Computed values

Calculations on Zr<sub>2</sub>PtNiGe<sub>2</sub> (P-4m2, tetragonal) (cell parameters taken from Ti<sub>2</sub>PtNiGe<sub>2</sub>) with DFT (PBEsol) yield an electron effective mass of 0.72 electron masses.